Simulation summary

According to r2SCAN meta-GGA, ordered Rb0.5K0.5Au (Amm2) has an electron effective mass of 0.23 electron masses.
According to MS-PBEl, Ca2YAgSe4 (P2/m) has a formation energy of -1.6 eV per atom.
At the r2SCAN meta-GGA level, V3Cr2W3 (Fmmm) shows a mean distance from Cr to its 8 nearest neighbours of 2.620 Å.
According to r2SCAN meta-GGA, a Rb5Au3O2(100) slab (Pbam) (14.6 Å thin film) has an electron affinity of 1.7 eV.
At the vdW-DF3-opt2 level, a neutral La monovacancy in LaAgZn2 (Fm-3m) (32-atom supercell, elemental reference states) (remark: doubtful: it includes the strain energy of another functional's geometry) shows a formation energy of 1.2 eV.
According to HSE06 hybrid DFT, a MgTi5(11-20) slab (P-6m2) (7.3 Å thin film) has a work function of 3.4 eV.
According to MACE-MPA-0 (machine-learned potential), B replacing N in Sr3MnN3 (P63/m) (1 in every 12 substituted) has a substitution energy of 3.0 eV.
According to r2SCAN+rVV10, a neutral O interstitial in RuI3 (P63/mcm) (supercell size: 24 atoms) (remark: doubtful: the cells may differ in a second way, such as a distortion that only some of them made, so their differences needn't come from the stated change) has a density of states within about 0.4 eV of the Fermi level of 0.559 states/eV per atom.
At the r2SCAN meta-GGA level, a TiPd(110) slab (P4/mmm) (21.7 Å thin film) shows a surface energy of 2.0 J/m².
According to DFT-LDA, Al replacing Ge (next to 2 Ge, 7 Si, 3 Ti and 2 Zr) in ordered Zr0.25Ti0.75Ge0.75Si1.25 (P2) (1 in every 9 substituted) (remark: doubtful: it includes the strain energy of another functional's geometry) has a substitution energy of 0.3 eV.
According to DFT (PBEsol), a (010) film of IrAsTe (about 12 Å thick, with Se for the outermost Te) has a mean distance to the nearest neighbour of 2.475 Å, a height between the outermost atoms of 10.33 Å and a distance from a replaced site to the nearest atom of the rest of the film of 2.501 Å.
At the r2SCAN meta-GGA level, the (10-10) surface of Be3N2 (P63/mmc) (9.8 Å film) shows an electron affinity of 1.9 eV.